Calculated properties

harmonic transition-state theory on optB88-vdW//rev-vdW-DF2 gives the reaction MoCp(CO)(NO)* → MoCp(NO)* + CO* on Mo(111) (remark: the same calculation in rev-vdW-DF2 missed its lab check on barriers; a reactant or product has no intact minimum; further bonds break past the saddle) a log10 of the forward rate constant in s⁻¹ (200 °C) of 10.8, a log10 of the forward rate constant in s⁻¹ (300 °C) of 11.1 and a log10 of the forward rate constant in s⁻¹ (400 °C) of 11.3.
harmonic transition-state theory on r2SCAN+rVV10//rev-vdW-DF2 predicts that the reaction Ru(cymene)* + O* → Ru* + cyclo[C(CH(CH3)2)CH(O)CHC(CH3)CHCH]* on Ru(0001) (cymene: p-cymene) (remark: the same calculation in rev-vdW-DF2 missed its lab check on barriers; the saddle is only one stage's, and another may be higher; DFT didn't follow the whole path) has a log10 of the forward rate constant in s⁻¹ (200 °C, per site at unit coverages) of -10.5, a log10 of the forward rate constant in s⁻¹ (300 °C, per site at unit coverages) of -6.6, a log10 of the forward rate constant in s⁻¹ (400 °C, per site at unit coverages) of -3.9 and a log10 of the backward rate constant in s⁻¹ (300 °C, per site at unit coverages) of 4.4.
harmonic transition-state theory on rev-vdW-DF2 gives the reaction Rh(cod)* + O* → Rh(cyclo[CCH2CH2CHCHCH2CH2CH])* + OH* on Rh(211) (cod: 1,5-cyclooctadiene) (remark: this method missed its lab check on barriers) a log10 of the forward rate constant in s⁻¹ (200 °C, per site at unit coverages) of 0.8, a log10 of the forward rate constant in s⁻¹ (300 °C, per site at unit coverages) of 2.8, a log10 of the forward rate constant in s⁻¹ (400 °C, per site at unit coverages) of 4.3 and a log10 of the backward rate constant in s⁻¹ (300 °C, per site at unit coverages) of 0.2.
harmonic transition-state theory on r2SCAN+rVV10//rev-vdW-DF2 predicts that CH3CH2CH2CH3* → CH3CH2CH2CH2* + H* on the Si-terminated (10-11) surface of hexagonal MoSi2 (remark: the same calculation in rev-vdW-DF2 missed its lab check on barriers) has a log10 of the forward rate constant in s⁻¹ (200 °C) of -2.8, a log10 of the forward rate constant in s⁻¹ (300 °C) of -0.3, a log10 of the forward rate constant in s⁻¹ (400 °C) of 1.5, a log10 of the backward rate constant in s⁻¹ (300 °C, per site at unit coverages) of -3.7 and a log10 of the reaction probability per collision from the gas (300 °C) of -12.3.
harmonic transition-state theory on optB88-vdW//rev-vdW-DF2 predicts that the reaction AlF3* → AlF2* + F* on Al-terminated RuAl(100) (remark: the same calculation in rev-vdW-DF2 missed its lab check on barriers) has a log10 of the forward rate constant in s⁻¹ (200 °C) of 2.4, a log10 of the forward rate constant in s⁻¹ (300 °C) of 4.3, a log10 of the forward rate constant in s⁻¹ (400 °C) of 5.7, a log10 of the backward rate constant in s⁻¹ (300 °C, per site at unit coverages) of 8.5 and a log10 of the reaction probability per collision from the gas (300 °C) of 0.0.
harmonic transition-state theory on optB88-vdW//rev-vdW-DF2 gives the reaction Ir(EtCp)(cod)* → Ir(cyclo[C(CHCH3)CHCHCHCH])(cod)* + H* on Ir(111) precovered with 5.6 NH per nm² (1.61 nm² cell, cod: 1,5-cyclooctadiene) (remark: the same calculation in rev-vdW-DF2 missed its lab check on clean surfaces' barriers; the layer has a lower arrangement that the search missed; the layer rearranges into a lower form than its reference; the search may have missed a lower arrangement of the layer; may be too fast, as any rise to the separated fragments isn't counted) a log10 of the forward rate constant in s⁻¹ (200 °C) of -1.4, a log10 of the forward rate constant in s⁻¹ (300 °C) of 1.2, a log10 of the forward rate constant in s⁻¹ (400 °C) of 3.0 and a log10 of the reaction probability per collision from the gas (300 °C, if the layer doesn't block it) of -5.8.
harmonic transition-state theory on RPBE//rev-vdW-DF2 gives the reaction SiHBr3* → SiBr3* + H* on Si-terminated TiSi(210) (axes b < c < a) (remark: it probably has a faster way to split) a log10 of the forward rate constant in s⁻¹ (200 °C) of 12.6, a log10 of the forward rate constant in s⁻¹ (300 °C) of 12.6, a log10 of the forward rate constant in s⁻¹ (400 °C) of 12.6, a log10 of the backward rate constant in s⁻¹ (300 °C, per site at unit coverages) of 9.1 and a log10 of the reaction probability per collision from the gas (300 °C) of -0.7.
harmonic transition-state theory on rev-vdW-DF2 predicts that the reaction Al(Me-amd)(CH3)2* → Al(Me-amd)(CH3)* + CH3* on Co(0001) (Me-amd: N,N'-dimethylacetamidinate) (remark: this method missed its lab check on barriers; an earlier saddle may be higher; only an estimate, as no saddle converged) has a log10 of the forward rate constant in s⁻¹ (200 °C) of 9.0, a log10 of the forward rate constant in s⁻¹ (300 °C) of 9.5, a log10 of the forward rate constant in s⁻¹ (400 °C) of 9.8, a log10 of the backward rate constant in s⁻¹ (300 °C, per site at unit coverages) of 4.5 and a log10 of the reaction probability per collision from the gas (300 °C) of 0.0.
harmonic transition-state theory on rev-vdW-DF2 predicts that the dissociation of Ni(CH3C(O)CHC(CH2)O)* into Ni* and CH3C(O)CHC(CH2)O* on Si-terminated NiSi2(111) (remark: this method missed its lab check on barriers; the saddle has no imaginary mode on a rigid slab; the surface itself rearranges; the barrier may be too low, as DFT didn't follow the whole path; an earlier saddle may be higher) has a log10 of the forward rate constant in s⁻¹ (200 °C) of 1.7, a log10 of the forward rate constant in s⁻¹ (300 °C) of 3.5, a log10 of the forward rate constant in s⁻¹ (400 °C) of 4.8 and a log10 of the backward rate constant in s⁻¹ (300 °C, per site at unit coverages) of 5.0.
harmonic transition-state theory on RPBE//rev-vdW-DF2 predicts that the reaction cyclo[CH2CH2CH2CH2CH2]* → cyclo[CH2CH2CH2CH2CH]* + H* on Si-terminated C49-TiSi2(021) (axes a < c < b) (remark: the reactant is unbound in this method, so this means little) has a log10 of the forward rate constant in s⁻¹ (200 °C) of -4.0, a log10 of the forward rate constant in s⁻¹ (300 °C) of -1.2 and a log10 of the forward rate constant in s⁻¹ (400 °C) of 0.8.